DFT results

We ran r2SCAN on orthorhombic WTaRbO6 (space group Imma) and found that its D_calc is 6.53 g cm⁻³, its E_hull (compound itself excluded from the hull) is 10 meV/atom and its cohesive energy Ec is 6.44 eV atom⁻¹. We ran r2SCAN+U on orthorhombic TiCrF6 (space group Imma) and found that its D_calc is 2.57 g cm⁻³ and its E_hull (compound itself excluded from the hull) is 22 meV/atom. We ran r2SCAN+rVV10 on rhombohedral PbMn2O6C (space group R-3) and found that its D_calc is 5.22 g cm⁻³, its E_hull (compound itself excluded from the hull) is 135 meV/atom and its cohesive energy Ec is 5.17 eV atom⁻¹. When tetragonal OsU2Si (space group I4/mmm) is calculated with r2SCAN, the D_calc is 16.47 g cm⁻³, the E_hull (compound itself excluded from the hull) is 187 meV/atom, the cohesive energy Ec is 6.17 eV atom⁻¹ and the density of states at the Fermi energy is 1.19 per eV per atom. We ran r2SCAN on Ca3CrN3 (space group R-3) and found that its D_calc is 3.29 g cm⁻³, its E_hull (compound itself excluded from the hull) is 11 meV/atom, its cohesive energy Ec is 4.52 eV atom⁻¹ and its density of states at the Fermi energy is 0.20 per eV per atom. When tetragonal UYO4 (space group I41/amd) is calculated with r2SCAN+U, the D_calc is 8.51 g cm⁻³ and the E_hull (compound itself excluded from the hull) is 29 meV/atom. We ran r2SCAN on orthorhombic RePS (space group Pmn21) and found that its D_calc is 9.06 g cm⁻³, its E_hull (compound itself excluded from the hull) is 86 meV/atom, its cohesive energy Ec is 5.10 eV atom⁻¹ and its density of states at the Fermi energy is 0.07 per eV per atom. We ran r2SCAN on monoclinic OsLiO2F2 (space group P2/c) and found that its D_calc is 6.73 g cm⁻³, its E_hull (compound itself excluded from the hull) is 85 meV/atom and its cohesive energy Ec is 4.78 eV atom⁻¹.